First-principles data

With RPBE, we obtain for an ordered alloy with B substituting for 1 of 2 Al atoms in aluminum nitride (AlN) (P6$_{3}$mc) (wurtzite, charge-neutral AlBN$_{2}$ supercell, space group P3m1, B occupying entire (0001) planes, uniaxial tension along [0001], other stress components relaxed) a tensile stress (true) at 14.1% extension of 49.8 GPa, a tensile stress (true) at 15% extension of 49.7 GPa, a tensile stress (true) at 16.2% extension of 48.4 GPa and a tensile stress (true) at 17.5% extension of 46.3 GPa.
With DFT-PBEsol, we obtain for trigonal silica (SiO$_{2}$) (P3$_{1}$21) (α-quartz type, under purely uniaxial tensile stress along [2-1-10]) (remark: past the first instability in r2SCAN) a tensile stress (true) at 35% extension of 44.6 GPa and a tensile stress (true) at 35.6% extension of 45.2 GPa.
Calculations on an ordered alloy with As substituting for 1 of 8 Si atoms in silicon (Si) (Fd-3m) (neutral Si$_{7}$As supercell, space group P-43m, uniaxial tension along [111], all other stress components relaxed) with RPBE yield a tensile stress (true) at 15% extension of 11.8 GPa, a tensile stress (true) at 17.5% extension of 12.4 GPa, a tensile stress (true) at 20% extension of 12.6 GPa, a tensile stress (true) at 22.5% extension of 12.5 GPa and a tensile stress (true) at 25% extension of 12.0 GPa.
Calculations on hexagonal silicon carbide (SiC) (P6$_{3}$mc) (4H, uniaxial tensile stress along [10-10]) with RPBE yield a tensile stress (true) at 1% extension of 4.46 GPa, a tensile stress (true) at 2.5% extension of 10.9 GPa, a tensile stress (true) at 5% extension of 20.9 GPa, a tensile stress (true) at 7.5% extension of 29.7 GPa, a tensile stress (true) at 10% extension of 37.2 GPa and a tensile stress (true) at 12.5% extension of 43.0 GPa.
Calculations on Mo (Im-3m) (in tension along [111], other stresses relaxed) with DFT-PBEsol (remark: past the first instability in r2SCAN) yield a tensile stress (true) at 22.5% extension of 32.0 GPa, a tensile stress (true) at 25% extension of 31.4 GPa and a tensile stress (true) at 27.5% extension of 30.7 GPa.
With RPBE, we obtain for cubic gallium arsenide (GaAs) (F-43m) (uniaxial tension along [100] superimposed on a constant hydrostatic pressure of 4 GPa, other stress components relaxed, stress and strain relative to the hydrostatic state) a tensile stress (true) at 15% extension of 12.6 GPa, a tensile stress (true) at 17.5% extension of 14.4 GPa, a tensile stress (true) at 20% extension of 15.9 GPa, a tensile stress (true) at 22.5% extension of 17.0 GPa, a tensile stress (true) at 25% extension of 17.8 GPa and a tensile stress (true) at 27.5% extension of 18.4 GPa.
With DFT-r2SCAN, we obtain for cubic copper (Cu) (Fm-3m) (uniaxial tension along [111] superimposed on a constant hydrostatic pressure of 8 GPa, other stress components relaxed, stress and strain relative to the hydrostatic state) (remark: past the first instability in r2SCAN) a tensile stress (true) at 27.5% extension of 31.3 GPa and a tensile stress (true) at 30% extension of 30.6 GPa.
With RPBE, we obtain for NiAl (Pm-3m) (in uniaxial strain normal to (100), lateral lattice held) (remark: past the first instability in r2SCAN) a tensile stress (true) at 39% extension of 27.0 GPa, a tensile stress (true) at 42% extension of 27.6 GPa, a tensile stress (true) at 45% extension of 28.1 GPa, a tensile stress (true) at 48% extension of 28.5 GPa, a tensile stress (true) at 51% extension of 28.8 GPa and a tensile stress (true) at 54% extension of 28.9 GPa.
Calculations on cubic aluminum arsenide (AlAs) (F-43m) (under [100] uniaxial tensile stress) with DFT-PBEsol yield a tensile stress (true) at 1% extension of 0.74 GPa, a tensile stress (true) at 2.5% extension of 1.88 GPa, a tensile stress (true) at 5% extension of 3.97 GPa, a tensile stress (true) at 7.5% extension of 6.18 GPa, a tensile stress (true) at 10% extension of 8.52 GPa and a tensile stress (true) at 12.5% extension of 10.9 GPa.
Calculations on Ir (Fm-3m) (under a constant hydrostatic pressure of 4 GPa, in tension along [111], other stresses relaxed, stress and strain counted from the hydrostatic state) with DFT-PBEsol yield a tensile stress (true) at 1% extension of 6.91 GPa, a tensile stress (true) at 2.5% extension of 16.3 GPa, a tensile stress (true) at 5% extension of 29.6 GPa and a tensile stress (true) at 7.5% extension of 40.2 GPa.
With DFT-PBEsol, we obtain for cubic strontium titanate (SrTiO$_{3}$) (Pm-3m) (cubic perovskite structure, in tension along [100], other stresses relaxed) (remark: in r2SCAN the structure is unstable, or nearly so, even before it's strained) a tensile stress (true) at 30% extension of 23.4 GPa.
With DFT-r2SCAN, we obtain for an ordered alloy with Be substituting for 1 of 8 Ga atoms in gallium nitride (GaN) (P6$_{3}$mc) (wurtzite, charge-neutral Ga$_{7}$BeN$_{8}$ supercell, space group P3m1, uniaxial tension along [0001], other stress components relaxed) a tensile stress (true) at 1% extension of 3.27 GPa, a tensile stress (true) at 2.5% extension of 8.27 GPa, a tensile stress (true) at 5% extension of 16.2 GPa, a tensile stress (true) at 7.5% extension of 23.4 GPa, a tensile stress (true) at 8.8% extension of 25.6 GPa and a tensile stress (true) at 9.4% extension of 26.0 GPa.
With DFT-r2SCAN, we obtain for cubic germanium (Ge) (Fd-3m) (uniaxial tension along [100] superimposed on a constant hydrostatic pressure of 8 GPa, other stress components relaxed, stress and strain relative to the hydrostatic state) a tensile stress (true) at 1% extension of 1.18 GPa, a tensile stress (true) at 2.5% extension of 2.99 GPa, a tensile stress (true) at 5% extension of 6.06 GPa, a tensile stress (true) at 7.5% extension of 9.28 GPa, a tensile stress (true) at 10% extension of 12.3 GPa and a tensile stress (true) at 12.5% extension of 15.2 GPa.
With DFT-r2SCAN, we obtain for InP (F-43m) (in tension along [100], other stresses relaxed) a tensile stress (true) at 15% extension of 11.1 GPa, a tensile stress (true) at 17.5% extension of 13.0 GPa, a tensile stress (true) at 20% extension of 14.8 GPa, a tensile stress (true) at 22.5% extension of 16.5 GPa, a tensile stress (true) at 25% extension of 18.0 GPa and a tensile stress (true) at 27.5% extension of 19.1 GPa.
With DFT-PBEsol, we obtain for cubic aluminum (Al) (Fm-3m) (uniaxial tension along [100] superimposed on a constant hydrostatic pressure of 8 GPa, other stress components relaxed, stress and strain relative to the hydrostatic state) (remark: past the first instability in r2SCAN) a tensile stress (true) at 32.5% extension of 20.6 GPa, a tensile stress (true) at 35% extension of 20.9 GPa, a tensile stress (true) at 37.5% extension of 21.2 GPa, a tensile stress (true) at 40% extension of 21.2 GPa, a tensile stress (true) at 42.5% extension of 21.2 GPa and a tensile stress (true) at 45% extension of 21.1 GPa.
Calculations on cubic carbon (C) (Fd-3m) (uniaxial tension along [100] superimposed on a constant hydrostatic pressure of 8 GPa, other stress components relaxed, stress and strain relative to the hydrostatic state) with DFT-r2SCAN yield a tensile stress (true) at 15% extension of 143.5 GPa, a tensile stress (true) at 17.5% extension of 161.1 GPa, a tensile stress (true) at 20% extension of 176.5 GPa, a tensile stress (true) at 22.5% extension of 190.1 GPa, a tensile stress (true) at 25% extension of 201.8 GPa and a tensile stress (true) at 27.5% extension of 211.4 GPa.